Simulation summary

V2C in Fd-3m, on the lattice of Ti2C by DFT (PBEsol) → average distance from each atom to its closest neighbor 2.064 Å, V-site bond length averaged over the 3 nearest neighbours 2.064 Å
RbVO2 in P4/mmm, on the lattice of KVO2 by DFT (PBEsol) → average distance from each atom to its closest neighbor 2.233 Å, Rb-site bond length averaged over the 6 nearest neighbours 2.316 Å
Fe3CoPt3Ni5 in Pmmm, orthorhombic, +1.5% shear deformation between [001] and [100] by DFT (PBEsol) → average distance from each atom to its closest neighbor 2.497 Å, minimum first-shell distance around Pt 2.543 Å, longest Pt–X distance (X = first-shell neighbor) 2.687 Å
Pd3Au in Pm-3m, cubic, fixed Cu3Au cell by DFT (PBEsol) → average distance from each atom to its closest neighbor 2.626 Å, Pd-site bond length averaged over the 12 nearest neighbours 2.626 Å
MnFeNi6 in P4/mmm, tetragonal, ε_biax = +3.6% in the (110) plane, all other strains zero by DFT (PBEsol) → average distance from each atom to its closest neighbor 2.474 Å, minimum first-shell distance around Ni 2.474 Å, longest Ni–X distance (X = first-shell neighbor) 2.568 Å
MoWN2 in P3m1, trigonal, ε_biax = +1% in the (10-10) plane, all other strains zero by DFT (PBE) → average distance from each atom to its closest neighbor 2.192 Å, minimum first-shell distance around N 2.182 Å, longest N–X distance (X = first-shell neighbor) 2.222 Å
WTeO6, atomically thin sheet by DFT (PBEsol) → average distance from each atom to its closest neighbor 1.846 Å, distance between the outermost atomic planes 6.473 Å, a-axis lattice constant 3.764 Å, b 3.765 Å, Te-site bond length averaged over the 5 nearest neighbours 1.935 Å
NaCl-type SnP, ε = -4.5% along [001], all other strain components zero by DFT (PBEsol) → average distance from each atom to its closest neighbor 2.634 Å, minimum first-shell distance around Sn 2.634 Å, longest Sn–X distance (X = first-shell neighbor) 2.758 Å
HfZrTi2N2 in P2_1, monoclinic, ε_biax = -3.6% in the (010) plane, all other strains zero by DFT (PBE) → average distance from each atom to its closest neighbor 2.093 Å, minimum first-shell distance around Hf 2.181 Å, longest Hf–X distance (X = first-shell neighbor) 2.187 Å
Fe5CoNi4 in C2/m, monoclinic, +6.75% shear deformation between [010] and [001] by DFT (PBE) → average distance from each atom to its closest neighbor 2.450 Å, minimum first-shell distance around Co 2.461 Å, longest Co–X distance (X = first-shell neighbor) 2.635 Å
ZrPtS2Se2, atomically thin sheet by DFT (PBEsol) → average distance from each atom to its closest neighbor 2.477 Å, distance between the outermost atomic planes 3.116 Å, a-axis lattice constant 3.654 Å, b 5.935 Å, Zr-site bond length averaged over the 6 nearest neighbours 2.594 Å
Co4OsN4 in P-43m, on the lattice of Mg4OsN4 by DFT (PBEsol) → average distance from each atom to its closest neighbor 2.044 Å, average distance from the Co site to its first coordination shell 2.220 Å
FeAs4 in C2/c, monoclinic, ε_biax = +4.5% in the (100) plane, all other strains zero by DFT (PBEsol) → average distance from each atom to its closest neighbor 2.384 Å, minimum first-shell distance around As 2.362 Å, longest As–X distance (X = first-shell neighbor) 2.654 Å
Hf3ZrC2N2 in P4mm, on the lattice of Hf3TiC2N2 by DFT (PBE) → average distance from each atom to its closest neighbor 2.233 Å, Zr-site bond length averaged over the 6 nearest neighbours 2.266 Å
InAlPAs in Pmm2, orthorhombic, fixed InAlPSb cell by DFT (PBE) → average distance from each atom to its closest neighbor 2.574 Å, As-site bond length averaged over the 4 nearest neighbours 2.657 Å
Ag11CuSn4 in Amm2, orthorhombic, ε_biax = +2.4% in the (001) plane, all other strains zero by DFT (PBE) → average distance from each atom to its closest neighbor 2.981 Å, minimum first-shell distance around Sn 2.981 Å, longest Sn–X distance (X = first-shell neighbor) 3.166 Å
Co2Pd4Ge2Si in Pm, monoclinic, fixed Pt2Pd4Ge2Si cell by DFT (PBE) → average distance from each atom to its closest neighbor 2.441 Å, average distance from the Co site to its first coordination shell 2.794 Å
WTi2ReS8 in P-6m2, hexagonal, ε_biax = +1.6% in the (0001) plane, all other strains zero by PBE+D3(BJ) → average distance from each atom to its closest neighbor 2.419 Å, minimum first-shell distance around Ti 2.416 Å, longest Ti–X distance (X = first-shell neighbor) 2.432 Å
TaNb3O8 in Cmmm, +0.5% uniaxial strain along [001] by DFT (PBEsol) (remark: doubtful: the cell may not be fully relaxed) → average distance from each atom to its closest neighbor 2.012 Å, minimum first-shell distance around Nb 2.004 Å, longest Nb–X distance (X = first-shell neighbor) 2.078 Å
Co3ZnSi5 in P3m1, trigonal, ε_biax = +3.6% in the (0001) plane, all other strains zero by DFT (PBE) → average distance from each atom to its closest neighbor 2.351 Å, minimum first-shell distance around Zn 2.453 Å, longest Zn–X distance (X = first-shell neighbor) 2.858 Å
Ga2SeTe2, sheet, on the lattice of Sc2SeTe2 by DFT (PBE) → average distance from each atom to its closest neighbor 2.765 Å, distance between the outermost atomic planes 6.356 Å, Ga-site bond length averaged over the 6 nearest neighbours 2.812 Å
WCrO6, atomically thin sheet by DFT (PBEsol) → average distance from each atom to its closest neighbor 1.709 Å, distance between the outermost atomic planes 6.063 Å, a-axis lattice constant 3.568 Å, b 3.846 Å, Cr-site bond length averaged over the 5 nearest neighbours 1.830 Å
Pt3Te2, sheet, -2% biaxial strain in its plane by DFT (PBE) → average distance from each atom to its closest neighbor 2.671 Å, distance between the outermost atomic planes 5.268 Å, minimum first-shell distance around Te 2.634 Å, longest Te–X distance (X = first-shell neighbor) 2.726 Å
Y4AgHg2Cd in R-3m, on the lattice of Y4AgHg2In by DFT (r2SCAN) → average distance from each atom to its closest neighbor 3.170 Å, Cd-site bond length averaged over the 14 nearest neighbours 3.422 Å
Mo3SnS8, atomically thin sheet by PBE+D3(BJ) → average distance from each atom to its closest neighbor 2.413 Å, distance between the outermost atomic planes 8.921 Å, a-axis lattice constant 3.300 Å, b 6.025 Å, average distance from the S site to its first coordination shell 2.621 Å
SnZrSe2Te2, sheet by DFT (PBE) → average distance from each atom to its closest neighbor 2.786 Å, distance between the outermost atomic planes 3.744 Å, a-axis lattice constant 3.846 Å, b 6.990 Å, Sn-site bond length averaged over the 6 nearest neighbours 2.848 Å
Mg2AsCl in R3m, rhombohedral, ε_biax = +3% in the (0001) plane, all other strains zero by DFT (PBEsol) → average distance from each atom to its closest neighbor 2.574 Å, minimum first-shell distance around Cl 2.724 Å, longest Cl–X distance (X = first-shell neighbor) 2.753 Å
HfZrSe2Te2 in P-3m1, trigonal, ε_biax = +3% in the (0001) plane, all other strains zero by r2SCAN+D3(BJ) → average distance from each atom to its closest neighbor 2.809 Å, minimum first-shell distance around Te 2.882 Å, longest Te–X distance (X = first-shell neighbor) 2.882 Å
MnNi in Amm2, +3% uniaxial strain along [010], other dimensions held by DFT (PBEsol) → average distance from each atom to its closest neighbor 2.476 Å, minimum first-shell distance around Mn 2.476 Å, longest Mn–X distance (X = first-shell neighbor) 2.583 Å
Sb2Se2Te in R3m, +2% biaxial strain in the (0001) plane, other dimensions held by PBE+D3(BJ) → average distance from each atom to its closest neighbor 2.934 Å, minimum first-shell distance around Se 2.846 Å, longest Se–X distance (X = first-shell neighbor) 3.031 Å
InCuH2O2 in C2, on the lattice of NaCuH2O2 by DFT (PBEsol) → average distance from each atom to its closest neighbor 1.368 Å, In-site bond length averaged over the 4 nearest neighbours 2.296 Å
SbVP2Cl2 in P-6m2, hexagonal, fixed SbVP2Br2 cell by PBE+D3(BJ) → average distance from each atom to its closest neighbor 2.588 Å, Cl-site bond length averaged over the 3 nearest neighbours 2.889 Å